crystal	symmetry	theory	cell volume per atom [Å^3/atom]
trigonal GeNCl	P3m1, #156	rev-vdW-DF2	16.6
tetragonal TiV2C3	I4/mmm, #139	DFT-r2SCAN	9.3
orthorhombic HfICl	Pnma, #62	HSEsol	27.3
orthorhombic VTcB2	Imma, #74	DFT-r2SCAN	9.3